{"compound": "monoclinic ordered TiSi0.5Ge1.5", "space_group": "C2, no. 5", "method": "WC", "near-Fermi-level density of states (DOS, window half-width ≈ 0.2 eV) [states/eV per atom]": 0.367}
{"compound": "tetragonal W2IrRu", "space_group": "I4/mmm, no. 139", "method": "LDA", "near-Fermi-level density of states (DOS, window half-width ≈ 0.2 eV) [states/eV per atom]": 0.756, "Fermi-surface average of vF [10⁵ m/s]": 6.199}
{"compound": "tetragonal MgRh2NiC", "space_group": "P4/mmm, no. 123", "method": "HISS", "near-Fermi-level density of states (DOS, window half-width ≈ 0.2 eV) [states/eV per atom]": 0.077, "G_Hill [GPa]": 107.2, "Hill Young's modulus EH [GPa]": 277.6, "elastic tensor component C11 [GPa]": 421.9, "elastic tensor component C12 [GPa]": 166.4, "elastic tensor component C13 [GPa]": 128.3}
{"compound": "monoclinic Ta5Mo", "space_group": "C2/m, no. 12", "method": "OFR2", "near-Fermi-level density of states (DOS, window half-width ≈ 0.2 eV) [states/eV per atom]": 1.057}
{"compound": "tetragonal HfV3P2", "space_group": "I4mm, no. 107", "method": "LAK", "near-Fermi-level density of states (DOS, window half-width ≈ 0.2 eV) [states/eV per atom]": 0.677}
{"compound": "cubic CoRu7", "space_group": "Fm-3m, no. 225", "method": "PBEsol+SOC", "near-Fermi-level density of states (DOS, window half-width ≈ 0.2 eV) [states/eV per atom]": 0.993}
{"compound": "Cu3O", "space_group": "P-31m", "system": "at 12 GPa", "method": "LDA (VWN)", "near-Fermi-level density of states (DOS, window half-width ≈ 0.2 eV) [states/eV per atom]": 0.219}
{"compound": "trigonal Ni2Ga2Al", "space_group": "P-3m1, no. 164", "system": "under biaxial strain of -1% in the (0001) plane", "method": "r2SCAN", "near-Fermi-level density of states (DOS, window half-width ≈ 0.2 eV) [states/eV per atom]": 0.239, "strain-induced change in total energy [meV atom⁻¹]": 2.776, "mean in-plane stress σ∥ (positive = tensile) [GPa]": -3.381}